Simulation summary

crystal  symmetry  system  functional  remark  result
InN  -  C_In, charge +1, C relaxed off the site, no free-carrier scattering, 1e20 defects/cm³, averaged over directions  PBEsol (partly with r2SCAN force constants) + T-matrix and Boltzmann transport  the same calculation in r2SCAN missed its lab check on dopants that give free carriers; the defect's scattering is probably a little low; from a small supercell, whose images affect the defect strongly; the host's gap nearly or wholly closes in this functional  lattice thermal conductivity at 300 K (with only the defect's force-constant change) 24.8 W/(m K)
F-terminated Si(100)-(2×1) (one F per dimer atom)  -  one impact of a neutral 25 eV Ne atom, incident along the normal, aimed at a point 0.1 Å from the highest Si atom, on a line that passes 0.59 Å from F 1.5 Å above the top and 0.10 Å from Si at the top, slab at 0 K  RPBE on r2SCAN geometries  not checked against measurements; one trajectory, not a mean  lasting energy change (of the relaxed slab and whatever left it, at rest, over the untouched slab and the free projectile) 3.17 eV
InGaZnO4  P2/m  W_In, Ga and Zn ordered in rows, charge +2, spin 1/2, on the In site with 6 O at a mean 2.19 Å, about Ci symmetry  DD-PBE0 on HSE06 geometries  sensitive to the k-mesh  net spin on all the Ga atoms 0.01 electrons; net spin on all the In atoms 0.03 electrons; net spin on all the O atoms 0.20 electrons; net spin on all the W atoms 0.76 electrons; net spin on all the Zn atoms 0.00 electrons
Mo2C  Pbcn  vacancy-assisted Mn migration, on Mo's site, paired with a vacancy of Mo, axes a < c < b  RPBE on r2SCAN geometries  not checked against measurements; a lower path may be missing; activation energies built on it missed their lab check  migration barrier (along [100]) 2.58 eV; upper bound on the migration barrier (within the (010) plane) 2.72 eV; upper bound on the migration barrier (in all three dimensions) 2.72 eV; top of the highest hop in which the guest moves (above the lowest guest-vacancy pair) 1.82 eV
amorphous In-Ga-O with In:Ga = 3:1  -  Ga atom (neighbours O at 1.89, 1.89, 1.92 and 2.00 Å; H at 1.81 Å; nearest metal In at 3.11 Å; 1.81 Å from the defect) at an O vacancy holding one H (charge +1; as H on metal; the missing O was bonded to 3 In and 1 Ga; nearest metals Ga at 2.0 Å, In at 2.1 Å, In at 2.2 Å, In at 2.4 Å and In at 3.6 Å)  DFT-r2SCAN  such values missed their lab check; a learned potential made the glass  quadrupole coupling C_Q of ⁷¹Ga 16.8 MHz; field-gradient asymmetry η 0.53
amorphous In-Ga-Zn oxide (In:Ga:Zn = 3:2:1)  -  O atom (bonded to 2 In and 1 Ga; 3.86 Å from the defect) at an O vacancy (charge +2; the missing O was bonded to 1 In and 2 Ga; nearest metals Ga at 1.9 Å, Ga at 2.1 Å, In at 2.1 Å, In at 3.3 Å and Ga at 3.5 Å)  LAK on r2SCAN geometries  such values missed their lab check; a learned potential made the glass; includes a lasting rearrangement of the glass; the sign means little, as η is near 1  quadrupole coupling C_Q of ¹⁷O 5.17 MHz
amorphous Ga-Zn-O with Ga:Zn = 2:1  -  O atom (bonded to 2 Ga and 1 Zn; 3.90 Å from the defect) at interstitial H (charge -1; as a hydroxyl; nearest metals Ga at 2.4 Å, Ga at 2.6 Å, Ga at 2.9 Å, Zn at 3.0 Å and Ga at 3.1 Å)  LAK on r2SCAN geometries  such values missed their lab check; a learned potential made the glass; metals trap two of the electrons; the sign means little, as η is near 1  quadrupole coupling C_Q of ¹⁷O 5.05 MHz
polar Pca2₁ HfO2 with anion-site N at 3.12% and charge-compensating O vacancies at 1.56% of the O sites  -  clamped to the polar phase's (111) plane at +2% biaxial strain, in its own lowest orientation, Hf32O61N2 cell  DFT-PBEsol  not checked against measurements  energy relative to the polar Pca21 film 0.0 meV per formula unit
NH2 on PF3-precovered Ir(111) (2.9 PF3/nm²)  -  1.03 nm² cell  r2SCAN+rVV10//rev-vdW-DF2  the same calculation in rev-vdW-DF2 missed its lab check on clean surfaces  formation energy (against NH3(g) and H2(g)) -0.53 eV; change in adsorption energy from the clean surface (positive if weaker) 0.07 eV
Ni2Al3  P-3m1  Bi_Ni, rich limits set by the pure elements or spontaneous vacancies, ignoring other compounds  DFT-r2SCAN  not checked against measurements  solution energy (Ni-rich, Bi from bulk Bi) 4.76 eV; solution energy (Al-rich, Bi from bulk Bi) 3.16 eV
clean α-Al2O3(0001) surface  -  ordered monolayer of the carboxylic acid C7HF5O2 (R-COOH → RCOO* + H*, R = pentafluorophenyl, H* on a surface anion)  optB88-vdW on rev-vdW-DF2 geometries  this kind of calculation missed its lab check; at one density or more, a surface atom has sunk, which raises the work function, and another form may be as low  packing density with the lowest energy per molecule (out of 2.04, 2.56 and 3.41) 2.04 molecules/nm²
SiON wet-etch step in which HF and H3O⁺ jointly cleave the Si-O bond of the model cluster Si(OH)3-OSi(NH2)3 in water  -  3 further explicit waters, etchant at 1 mol/L, its parts already together, an alternative to the lowest path found, associative path  ωB97M-V/C-PCM//B3LYP-D4  this method missed its lab check  Gibbs energy barrier at 25 °C (largest rise from the reactants or any minimum reached first) 33.2 kJ/mol
regular O atom (as a self-trapping site) near the interface of amorphous HfO2 on amorphous InGaZn4O7  -  3.6 Å into the amorphous HfO2 from interface 2, at a site bonded to 3 Hf  TASK  one site in one model; shallow levels aren't counted  stable charge with the Fermi level at the VBM of amorphous InGaZn4O7 1 e; stable charge with the Fermi level at the CBM of amorphous InGaZn4O7 0.00 e
GaAs  -  Be_Ga-Li_i associate, charge 0, C3v symmetry, local vibrational mode: the 4th highest of 4  DFT-r2SCAN  may depend on the cell's size and k-points  angle of the motion from a ⟨111⟩ direction (for the defect's Li) 0 degrees
monoclinic HfO2(001) film on an amorphous SiO2 substrate  -  O atom (bonded to 2 Si at 1.61 to 1.67 Å with an angle of 131°; 3.4 Å from the defect's centre; 2.7 Å into the amorphous SiO2 from the interface) at an O vacancy with added 2 F (charge 0; 0.1 Å into the amorphous SiO2 from the interface) in a stack  r2SCAN ΔSCF on HSE06 geometries  atoms' shifts narrowly missed their lab check; one small model of the interface; atoms move off their sites; includes this model's interface dipole  core-level O 1s binding-energy shift (relative to the mean line inside the monoclinic HfO2 without the defect) 2.08 eV
breaking of the germanium-germanium bond in GeH(OH)2-GeH3 (a molecular model of germanium) by the NH2O⁻ ion in water  -  3 further explicit waters, etchant at 1 mol/L, associative path  ωB97M-V/SMD//B3LYP-D4  this method missed its lab check; the change with temperature is unreliable; ωB97M-V's barriers for Ge and SiGe are far above those from measured etch rates  Gibbs energy barrier at 80 °C (largest rise from the reactants or any minimum reached first) 80.5 kJ/mol; log10 of the Eyring rate per bond in s⁻¹ (80 °C, 1 mol/L of etchant) 1.0